DFT results

ReMnPb<sub>2</sub>O<sub>6</sub> (space group Fm-3m, cubic) | LDA (remark: doubtful) | net magnetization: 0.2 μ_B/atom
wolframite-type nickel molybdate (space group P2/c, monoclinic), FM configuration | PBEsol+SOC | net magnetization: 0.3 μ_B/atom
ZrAl3-type Pd<sub>3</sub>Mn, (100) in-plane biaxial strain of +2%, no out-of-plane cell relaxation | r2SCAN | net magnetization: 1.3 μ_B/atom
V<sub>2</sub>ZrHfSe<sub>8</sub> (space group P2/m, monoclinic), P = 1 GPa | r2SCAN+D3(BJ) | net magnetization: 0.2 μ_B/atom
ZnCu<sub>2</sub>Mn (space group P4/mmm, tetragonal), biaxial ε<sub>∥</sub> = -0.5%, (001) plane | HSE06 | net magnetization: 0.0 μ_B/atom
CrCu<sub>2</sub>Cs<sub>2</sub>Te<sub>4</sub> (space group C2/m, monoclinic) | HSE06 | net magnetization: 0.3 μ_B/atom
TlFeCl6 (space group R-3), spins parallel | GAM | net magnetization: 0.6 μ_B/atom
Zn<sub>6</sub>TiLu<sub>5</sub> (space group Immm, orthorhombic), constrained to the Y<sub>5</sub>TiZn<sub>6</sub> lattice | r2SCAN | net magnetization: 0.1 μ_B/atom
NiMo<sub>7</sub> (space group Im-3m, cubic), constrained to the Ta<sub>7</sub>Ni lattice | LDA | net magnetization: 0.0 μ_B/atom
CoPd5 (space group Cmmm), at 7.5 GPa | LDA (VWN) | net magnetization: 0.6 μ_B/atom
Fe<sub>2</sub>Sr<sub>3</sub>O<sub>4</sub>Cl<sub>2</sub> (space group I4/mmm, tetragonal) | LDA | net magnetization: 0.6 μ_B/atom
cubic perovskite potassium manganese chloride, P = 2 GPa | PBEsol | net magnetization: 0.0 μ_B/atom